## solid LiMg(hmds)3, molecular crystal, space group P-1, 2 formula units per primitive cell
rev-vdW-DF2 results
remark: this method missed its lab check on differences between like compounds; this functional's sublimation energies depend on the pseudopotentials
static sublimation energy (no vibrations): 149.1 kJ/mol
sublimation enthalpy at 298 K (estimated as the static energy minus 2RT): 144.1 kJ/mol
energy to separate the crystal into unrelaxed molecules: 164.3 kJ/mol
energy change of a free molecule on relaxing from its shape in the crystal: -15.2 kJ/mol